DFT results

bare Si0.5Ge0.5(100), with buckled dimers (p(2×2)), one impact of a neutral 50 eV Ar atom, incident along the normal, on a line that passes 0.80 Å from Ge at the top and 1.81 Å from Ge 1.5 Å below the top, slab at 0 K, depths below the host's highest atom, negative above it by r2SCAN molecular dynamics (remark: one trajectory, not a mean) → potential energy gained by the system at time 0.8 fs 0.01 eV, potential energy gained by the system at time 5 fs 0.13 eV, potential energy gained by the system at time 9.2 fs 0.88 eV, potential energy gained by the system at time 13.5 fs 3.88 eV, potential energy gained by the system at time 18 fs 15.43 eV, potential energy gained by the system at time 20.2 fs 21.71 eV
clean Si(100)-p(2×2) asymmetric-dimer surface after addition of 13.5 F/nm², one impact of a neutral 50 eV Ar atom, tilted 30° from normal incidence, impact parameter 1.53 Å relative to F 1.0 Å above the top and 1.74 Å relative to F 0.9 Å above the top, 0 K, depth referenced to the highest host atom (negative above) by r2SCAN molecular dynamics (remark: one trajectory, not a mean) → potential energy gained by the system at time 27 fs 10.21 eV, potential energy gained by the system at time 32.3 fs 15.66 eV, potential energy gained by the system at time 36.2 fs 17.98 eV, potential energy gained by the system at time 74.3 fs 19.99 eV, potential energy gained by the system at time 226.9 fs 25.85 eV, potential energy gained by the system at time 319.3 fs 20.48 eV
HfO₂(-111) (monoclinic, clean surface), recoil ejection of Hf from the surface, Hf recoil of 28.91 eV, one trajectory, polar 25° from the outward normal, azimuth random among open directions, Hf 0.91 Å below the topmost atom with 6 bonds to surface O atoms, 1.31 nm² cell, 0 K by r2SCAN molecular dynamics (remark: may be off, as the trajectory didn't conserve energy well) → potential energy gained by the system at time 94.41 fs 14.78 eV, potential energy gained by the system at time 120 fs 15.14 eV, potential energy gained by the system at time 152.74 fs 15.74 eV, potential energy gained by the system at time 186.73 fs 17.94 eV, potential energy gained by the system at time 218.57 fs 18.72 eV, potential energy gained by the system at time 260.73 fs 19.95 eV